First-principles data

ZnSnAs2 (100)/ZnSe (100), fit 2 / r2SCAN+rVV10 / work of separation: 1.43 J/m2 / shortest interatomic distance across the interface: 2.38 Å / interface dipole Δ: -0.14 eV
MgO (110) with a NiAl (110) overlayer / r2SCAN+rVV10 (remark: this method failed a lab check: a work of adhesion's change between two substrates) / work of separation: 2.02 J/m2 / work of adhesion Wad (at most 2γ_metal): 2.02 J/m2 / contact angle: 89 °
Pnnm NiSb2(110) on F-43m VFeSb(110) / r2SCAN+rVV10 (remark: this method failed a lab check: work of separation) / work of separation: 2.24 J/m2
Sr2Si (001)/ThOTe (001) / r2SCAN+rVV10 / work of separation: 0.67 J/m2 / shortest interatomic distance across the interface: 3.35 Å / interface dipole Δ: -1.98 eV
FePt (100)/tetragonal HfO2 (001) / r2SCAN+rVV10 (remark: this method failed a lab check: work of separation) / work of separation: 1.55 J/m2
two-layer MgPSe3 / r2SCAN+rVV10 (remark: this method failed a lab check: work of separation) / work of separation: 0.235 J/m2
Li2O (111) with a Sb (0001) overlayer / r2SCAN+rVV10 (remark: this method failed a lab check: a work of adhesion's change between two substrates) / work of separation: 0.28 J/m2 / work of adhesion Wad (at most 2γ_metal): 0.28 J/m2 / contact angle: 94 °
Re (0001)/SnO2 (101) / r2SCAN+rVV10 (remark: this method failed a lab check: work of separation) / work of separation: 3.22 J/m2